Simulation summary

With r2SCAN+rVV10, we obtain for Cs2Tl2MgBr6 (C2/m, no. 12) an E_f of -1.5 eV/atom.